DFT results

We ran HSE on the copper–barium complex (Cu_i–Ba_Hf) in monoclinic HfO2 (P2_1/c) (charge 0, spin 1/2, about C1 symmetry, nucleus: Ba with 7 O at 2.35 to 2.62 Å, part of the defect, 3.13 Å from the atom with the most spin) (remark: the sign means little, as η is near 1) and found that its ¹³⁷Ba nuclear quadrupole coupling constant is -84.0 MHz and its asymmetry of the EFG tensor is 0.90.